tetragonal (P42/nmc) Hf0.5Zr0.5O2 with Y on 6.25% of the cation sites and Cl on 3.12% of the anion sites, stress-free, one quasi-random Hf15Zr15Y2O62Cl2 cell by HSE (remark: not checked against measurements; the tetragonal cell is distorted, and is tetragonal only on average) => shortest edge of the pseudocubic cell 5.129 Å, middle edge of the pseudocubic cell 5.133 Å, longest edge of the pseudocubic cell 5.286 Å